DFT results

- Ga5Al3N8 (Cm), -2.4% biaxial strain in the (001) plane: HSE06@PBE computed smallest direct gap 3.975 eV